Computed values

When Pb<sub>2</sub>CdS<sub>3</sub> [Amm2] is calculated with r2SCAN meta-GGA, the calculated density is 6.827 g/cc, the average nearest-neighbor distance is 2.688 Å, the a-axis length is 12.44 Å, the unit-cell edge length b is 4.006 Å, the unit-cell parameter c is 12.17 Å and the mean first-shell distance ⟨R⟩ for the Cd site is 2.565 Å.

We ran HSE06 hybrid DFT on HgMg<sub>4</sub>SSe<sub>4</sub> [R3m] and found that its calculated density is 4.099 g/cc, its average nearest-neighbor distance is 2.548 Å, its a-axis length is 4.202 Å, its unit-cell parameter c is 51.33 Å and its average distance from the Mg site to its 4 nearest neighbors is 2.555 Å.

When Ruddlesden–Popper K<sub>3</sub>Cd<sub>2</sub>F<sub>7</sub> is calculated with r2SCAN meta-GGA, the calculated density is 3.724 g/cc, the average nearest-neighbor distance is 2.324 Å, the a-axis length is 4.397 Å, the unit-cell parameter c is 21.92 Å and the average distance from the Cd site to its 6 nearest neighbors is 2.200 Å.

When Ti<sub>5</sub>ZnSn<sub>2</sub> [I4/mmm] is calculated with r2SCAN meta-GGA, the calculated density is 6.348 g/cc, the average nearest-neighbor distance is 2.860 Å, the a-axis length is 4.145 Å, the unit-cell parameter c is 16.51 Å and the average distance from the Sn site to its 12 nearest neighbors is 2.987 Å.

When MgLaAgSn<sub>2</sub> [I-4m2] is calculated with r2SCAN meta-GGA, the calculated density is 6.615 g/cc, the average nearest-neighbor distance is 2.959 Å, the a-axis length is 4.541 Å, the unit-cell parameter c is 12.38 Å and the average distance from the Sn site to its 5 nearest neighbors is 2.826 Å.

We ran r2SCAN meta-GGA on NiBeZn<sub>2</sub>S<sub>4</sub> [I-42m] and found that its calculated density is 3.845 g/cc, its average nearest-neighbor distance is 2.188 Å, its a-axis length is 5.241 Å, its unit-cell parameter c is 10.27 Å and its average distance from the Ni site to its 4 nearest neighbors is 2.273 Å.

When Cs<sub>2</sub>PdTe<sub>2</sub> [Immm] is calculated with r2SCAN meta-GGA, the calculated density is 5.325 g/cc, the average nearest-neighbor distance is 3.147 Å, the a-axis length is 4.095 Å, the unit-cell edge length b is 8.438 Å, the unit-cell parameter c is 11.32 Å and the average distance from the Te site to its 2 nearest neighbors is 2.677 Å.

When Sr3CaO4 [Pm-3m] is calculated with HSE06 hybrid DFT, the calculated density is 4.656 g/cc, the average nearest-neighbor distance is 2.539 Å, the a-axis length is 5.077 Å and the average distance from the Ca site to its 6 nearest neighbors is 2.539 Å.

We ran r2SCAN meta-GGA on In<sub>6</sub>PSb<sub>5</sub> [Pmm2] and found that its calculated density is 5.491 g/cc, its average nearest-neighbor distance is 2.746 Å, its a-axis length is 4.557 Å, its unit-cell edge length b is 13.72 Å, its unit-cell parameter c is 6.429 Å and its average distance from the P site to its 4 nearest neighbors is 2.623 Å.

When MoMnRuZn [F-43m] is calculated with GGA-PBEsol, the calculated density is 9.993 g/cc, the average nearest-neighbor distance is 2.578 Å, the a-axis length is 5.953 Å and the average distance from the Ru site to its 8 nearest neighbors is 2.578 Å.

We ran r2SCAN meta-GGA on Hf<sub>3</sub>TiP<sub>4</sub> [P-6m2] (ordered P-6m2 structure with 0% unlike-atom pairs) and found that its calculated density is 8.486 g/cc, its average nearest-neighbor distance is 2.552 Å, its a-axis length is 3.624 Å and its unit-cell parameter c is 24.33 Å.

When MnZn [P4/mmm] is calculated with r2SCAN meta-GGA, the calculated density is 7.004 g/cc, the average nearest-neighbor distance is 2.691 Å, the a-axis length is 2.794 Å, the unit-cell parameter c is 3.653 Å and the average distance from the Zn site to its 12 nearest neighbors is 2.725 Å.

We ran GGA-PBEsol on In<sub>2</sub>MnHf<sub>2</sub>S<sub>6</sub> [C2/m] and found that its calculated density is 5.572 g/cc, its average nearest-neighbor distance is 2.617 Å, its a-axis length is 6.234 Å, its unit-cell edge length b is 10.83 Å, its unit-cell parameter c is 7.644 Å and its β (conventional cell) is 105.6 deg.

When Cr<sub>2</sub>TiW<sub>2</sub>N<sub>5</sub> [P-6m2] (ordered P-6m2 structure with 0% unlike-atom pairs) is calculated with GGA-PBEsol, the calculated density is 10.69 g/cc, the average nearest-neighbor distance is 2.087 Å, the a-axis length is 2.802 Å and the unit-cell parameter c is 26.95 Å.

We ran GGA-PBEsol on ZnMg3S4 [P-43m] and found that its calculated density is 2.235 g/cc, its average nearest-neighbor distance is 2.395 Å, its a-axis length is 5.829 Å and its average distance from the Mg site to its 6 nearest neighbors is 2.619 Å.

When Sr<sub>4</sub>Bi<sub>2</sub>S [I4/mmm] is calculated with GGA-PBEsol, the calculated density is 5.173 g/cc, the average nearest-neighbor distance is 2.981 Å, the a-axis length is 5.445 Å, the unit-cell parameter c is 17.33 Å and the average distance from the S site to its 5 nearest neighbors is 2.786 Å.

When SrHfS<sub>3</sub> [R-3] is calculated with HSE06 hybrid DFT, the calculated density is 4.763 g/cc, the average nearest-neighbor distance is 2.603 Å, the a-axis length is 6.752 Å, the unit-cell parameter c is 19.20 Å and the average distance from the Sr site to its 6 nearest neighbors is 2.990 Å.

We ran r2SCAN meta-GGA on La<sub>2</sub>Pd<sub>3</sub>CuGa<sub>4</sub> [P-4m2] and found that its calculated density is 8.053 g/cc, its average nearest-neighbor distance is 2.673 Å, its a-axis length is 4.406 Å, its unit-cell parameter c is 9.979 Å and its mean first-shell distance ⟨R⟩ for the Ga site is 2.528 Å.

We ran GGA-PBEsol on Fe<sub>3</sub>Pt<sub>12</sub>Al [P4/mmm] (remark: not the ground state) and found that its calculated density is 18.26 g/cc, its average nearest-neighbor distance is 2.723 Å, its a-axis length is 3.865 Å, its unit-cell parameter c is 15.43 Å and its average distance from the Fe site to its 12 nearest neighbors is 2.729 Å.

We ran r2SCAN meta-GGA on U<sub>2</sub>Zr [P6/mmm] and found that its calculated density is 15.30 g/cc, its average nearest-neighbor distance is 2.872 Å, its a-axis length is 4.929 Å, its unit-cell parameter c is 2.925 Å and its average distance from the Zr site to its 14 nearest neighbors is 3.161 Å.

When Ni<sub>5</sub>AuIn<sub>2</sub> [I4/mmm] is calculated with GGA-PBEsol, the calculated density is 11.16 g/cc, the average nearest-neighbor distance is 2.634 Å, the a-axis length is 5.477 Å, the unit-cell parameter c is 7.142 Å and the average distance from the Au site to its 12 nearest neighbors is 2.669 Å.

We ran r2SCAN meta-GGA on Ba<sub>3</sub>CaSi<sub>2</sub>O<sub>9</sub> [P-3m1] and found that its calculated density is 5.636 g/cc, its average nearest-neighbor distance is 2.028 Å, its a-axis length is 5.637 Å, its unit-cell parameter c is 6.982 Å and its average distance from the Si site to its 6 nearest neighbors is 1.859 Å.

We ran GGA-PBEsol on Cs<sub>2</sub>FeF<sub>6</sub> [P-3m1] (AFM, alternating (10-11) planes) and found that its calculated density is 4.484 g/cc and its average nearest-neighbor distance is 2.118 Å.

When Ti<sub>6</sub>C [P-31m] is calculated with r2SCAN meta-GGA, the calculated density is 4.488 g/cc, the average nearest-neighbor distance is 2.104 Å, the a-axis length is 5.148 Å, the unit-cell parameter c is 4.825 Å and the mean first-shell distance ⟨R⟩ for the Ti site is 2.104 Å.